DFT results

At the r²SCAN level, tetragonal NbNi$_4$As$_2$ (P4$_2$/mnm, No. 136) shows a formation energy per atom of -0.34 eV/atom.

At the r²SCAN level, orthorhombic FrLiCm$_2$O$_4$ (Cmcm, No. 63) shows an absolute local spin moment on curium including SOC of 6.15 μB.

According to r2SCAN+rVV10, rhombohedral K$_6$OCl$_4$ (R$\bar{3}$c, No. 167) has a theoretical electronic band gap of 2.29 eV.

At the r2SCAN+rVV10 level, monoclinic In$_3$Se$_2$S$_2$ (C2/m, No. 12) shows a centroid of the occupied S 3p PDOS (E$_F$ = 0) of -4.17 eV.

At the r2SCAN+rVV10 level, monoclinic CrPSeS$_3$ (C2/m, No. 12) shows a C44 of 9.3 GPa, a C55 of 10.1 GPa, a C66 of 51.4 GPa, a C15 of 2.3 GPa, a C25 of 4.0 GPa and a C35 of -1.9 GPa.

At the r²SCAN level, tetragonal Y$_2$MgNi$_2$ (P4/mbm, No. 127) shows a reflectance at 450 nm of 60 %, a reflectance at 550 nm of 59 %, a reflectance at 633 nm of 63 % and a reflectance at 650 nm of 64 %.

According to r²SCAN, TiTaB (Cmcm) has an unscreened plasma energy of the conduction electrons of 5.43 eV, a smallest principal value of unscreened ħω_p of 3.44 eV, a ħω of the lowest plasmon of 21.29 eV, a solar absorptivity of the opaque material of 42 %, a light transmittance τ$_v$ of a 10 nm layer of 31 % and a spectral width of the hyperbolic regime of 0.00 eV.

According to r²SCAN, rhombohedral BaMg$_2$Ga$_4$Al (R$\bar{3}$m, No. 166) has an unscreened plasma energy of the conduction electrons of 5.33 eV, a smallest principal value of unscreened ħω_p of 2.50 eV, a ħω of the lowest plasmon of 11.66 eV, a plasmonic figure of merit −ε′/ε″ at 633 nm of 0.58, a solar absorptivity of the opaque material of 26 % and a light transmittance τ$_v$ of a 10 nm layer of 17 %.

According to r²SCAN, orthorhombic MoNi$_{14}$Rh (Amm2, No. 38) has a J$_s$ of 0.59 T and a spin polarization at the Fermi level of -61 %.

At the r²SCAN level, monoclinic CoNi$_5$Rh$_4$ (C2/m, No. 12) shows a magnetic moment of 0.99 μ_B/atom.

At the r²SCAN level, ZrMoSb4 (Cm) shows a V$_{zz}$(Zr) of -3.66 ×10²¹ V/m², an asymmetry parameter of the electric field gradient at Zr of 0.54, an unsigned quadrupole coupling constant (QCC) of Zr of 15.6 MHz, a highest nuclear quadrupole resonance frequency of zirconium of 4.44 MHz, a V$_{zz}$(Mo) of -8.11 ×10²¹ V/m² and an asymmetry parameter of the electric field gradient at Mo of 0.60.

According to r2SCAN+SOC, cubic Rb$_2$ThTeO$_6$ (Fm$\bar{3}$m, No. 225) has a r2SCAN+SOC band gap of 3.74 eV.

According to r²SCAN, orthorhombic MgRh$_6$Al$_5$ (Immm, No. 71) has a CIE 1976 lightness of 76, a CIELAB a* of 1, a b* (CIELAB color) of 2 and a C* (CIELAB color) of 2.

According to r²SCAN, orthorhombic BaLaIn$_6$ (Pmm2, No. 25) has a wavelength at the reflectance minimum of 420 nm and a reflectivity at the dip of 60 %.

At the r2SCAN+U level, Sr2CoReO6 (R-3) shows a V$_{zz}$(Sr) of 1.43 ×10²¹ V/m², an asymmetry parameter of the electric field gradient at Sr of 0.03, an unsigned quadrupole coupling constant (QCC) of Sr of 10.6 MHz, a highest nuclear quadrupole resonance frequency of strontium of 1.76 MHz, a V$_{zz}$(Co) of 9.89 ×10²¹ V/m² and an asymmetry parameter of the electric field gradient at Co of 0.00.

According to r²SCAN, tetragonal Ta$_4$NbCr (P4/mmm, No. 123) has a V$_{zz}$(Nb) of 2.11 ×10²¹ V/m², an asymmetry parameter of the electric field gradient at Nb of 0.00, an unsigned quadrupole coupling constant (QCC) of Nb of 16.3 MHz, a highest nuclear quadrupole resonance frequency of niobium of 2.72 MHz, a V$_{zz}$(Cr) of -0.63 ×10²¹ V/m² and an asymmetry parameter of the electric field gradient at Cr of 0.00.

At the r²SCAN level, monoclinic Bi$_2$Te$_2$O$_7$ (C2/m, No. 12) shows an energy separation ΔE to the next valence band of 0.43 eV.

At the r2SCAN+rVV10 level, rhombohedral NbHTe$_2$ (R3m, No. 160) shows a band-gap shift per unit pressure of -68.4 meV/GPa, a theoretical derivative of the band gap with respect to ln V of 2.26 eV, a theoretical change in the smallest direct energy gap per unit volumetric strain of 2.04 eV and a bulk modulus B of 33.0 GPa.

At the r²SCAN level, hexagonal SrNi$_4$B (P6/mmm, No. 191) shows a Sr 4d contribution to N(E$_F$) in states per eV per Sr atom of 0.14, a Ni 3d contribution to N(E$_F$) in states per eV per Ni atom of 0.59 and a B 2p contribution to N(E$_F$) in states per eV per B atom of 0.18.

At the r2SCAN+rVV10 level, triclinic C$_{12}$H$_{16}$CuN$_2$O$_8$ (P$\bar{1}$, No. 2) shows a N atomic magnetic moment μ(N) of 0.05 μB and a Cu atomic magnetic moment μ(Cu) of 0.70 μB.

According to r²SCAN, tetragonal ZrVSn (I4/mmm, No. 139) has a V spin moment magnitude (with SOC) of 1.88 μB.

At the r²SCAN level, SrCaCoN2 (C2/m) shows an energy separation to the next valence band of the same spin of 0.04 eV.

At the r2SCAN+rVV10 level, monoclinic Zn$_2$SnCl$_6$ (C2/c, No. 15) shows a distance between the nearest zinc and chlorine atoms of 2.26 Å and a distance between the nearest tin and chlorine atoms of 2.61 Å.

At the r²SCAN level, Mg3PtAg2 (P4/mmm) shows a plasma frequency ω$_p$ of 7.42 eV, a root-mean-square Fermi velocity of 11.1 ×10⁵ m/s, a resistivity–mean free path product (ρλ) of 10.2 ×10⁻¹⁶ Ω m², a ħω_p,min of 6.75 eV, a ħω_p (max) of 7.73 eV and a ρ × λ (best axis) of 9.27 ×10⁻¹⁶ Ω m².